First-principles data

compound; symmetry; functional; remark; cell volume per atom [Å³/atom]
BeMn₅Te₆; Cm, No. 8; r2SCAN; not the ground state; 30.5